Q: What does PBE+D3(BJ) give for v_Si⁰ (site 1 of 5) in SnSi5C6 in P3m1 (36-site supercell) (remark: doubtful: the moment doesn't fit the electron count, so bands are partly filled on this k-mesh)?
A: The net spin magnetic moment per cell is 1.648 μ_B and the largest on-site spin moment is 0.302 μ_B.

Q: What does PBEsol give for HgZnSeTe in P3m1?
A: The bulk modulus B is 48 GPa.